Computed values

Calculations on Pd_Ti in rutile TiO2 (P4_2/mnm, tetragonal) (charge +1, spin 1/2, about C1 symmetry, nucleus: Ti with 6 O at 1.82 to 2.19 Å, 2.19 Å from the atom with the most spin) with PBEsol on HSE06 geometries (remark: not checked against measurements; a lower, rearranged state exists) yield a ⁴⁷Ti quadrupolar coupling constant of -13.4 MHz.